Computed values

| Crystal | Space group | System | Theory | Result | measured |
|---|---|---|---|---|---|
| orthorhombic Cu4AgLi5 | No. 65 | - | PET-MAD-S 1.6 (machine-learned potential) | elastic Debye temperature 311.9 K | - |
| orthorhombic ordered HgS0.5Se0.25Te0.25 | No. 38 | - | HSE06 | energy of formation -0.24 eV/atom | - |
| ReAlGe | P4/nmm | - | PBEsol | lowest optical phonon at the zone centre (negative if imaginary) 124.1 cm⁻¹; mean lattice thermal conductivity at 300 K 16.59 W/(m K); lattice thermal conductivity across the c axis at 300 K 18.70 W/(m K); lattice thermal conductivity along the c axis at 300 K 12.36 W/(m K); mean lattice thermal conductivity at 300 K with a single isotope of each element 17.20 W/(m K) | - |
| orthorhombic Ca2CuO3 (dicalcium cuprate) | No. 71 | (100) plane strained biaxially by +2%, remaining dimensions unchanged | optB88-vdW | density of states within about 0.2 eV of the Fermi level 0.125 states/eV per atom | - |
| RbK2NaCl4 | P2/m | - | HSE12s | volume 30.7 Å³/atom | - |
| cubic SnCuAuMg | No. 216 | - | r2SCAN+rVV10 | volume 17.5 Å³/atom | - |
| tetragonal BiIn2As | No. 122 | - | PBEsol | elastic constant C44 26.04 GPa; Poisson's ratio (Hill average) 0.309; longitudinal speed of sound in a polycrystal 3.280 km/s; transverse speed of sound in a polycrystal 1.725 km/s; elastic Debye temperature 179.6 K | - |
| orthorhombic YSi2 (yttrium disilicide) | No. 70 | - | HSE06 | calculated band gap 0.00 eV | YSi2 (phase not stated): band gap = 0 eV (metallic, no gap) |
| tetragonal Rh3Sb | No. 139 | - | vdW-DF-cx | density of states within about 0.2 eV of the Fermi level 1.419 states/eV per atom; mean Fermi velocity 2.319 10⁵ m/s | - |
| rhombohedral Pb2SBr2 | No. 166 | - | rVV10 | mean electron mass 0.28 m_e | - |
| AgHg2TlTe4 | I-42m | - | PET-OMat-S+D3(BJ) (machine-learned potential) | shear modulus (Hill average) 12.52 GPa; Young's modulus (Hill average) 33.88 GPa; elastic constant C11 46.93 GPa; elastic constant C12 33.91 GPa; elastic constant C13 33.74 GPa; elastic constant C33 48.59 GPa | - |
| orthorhombic Pb3Ge5 | No. 38 | biaxially strained by +0.75% in the (010) plane | HSE06 | volume 29.7 Å³/atom | - |
| tetragonal NaCdPO4 (sodium cadmium phosphate) | No. 82 | - | r2SCAN+D3(BJ) | calculated band gap 3.72 eV | - |
| MgHgZn2S4 | R3m | +2.4% biaxial strain in the (0001) plane, other dimensions held | r2SCAN+D4 | energy relative to the unstrained cell 11.37 meV/atom; mean in-plane stress, positive in tension 3.343 GPa | - |
| hexagonal ZrSe | No. 194 | - | OFR2 | volume 19.6 Å³/atom | - |
| trigonal MoAl2Ba3O9 | No. 164 | P = 6 GPa | PBEsol | lowest optical phonon at the zone centre (negative if imaginary) 123.3 cm⁻¹ | - |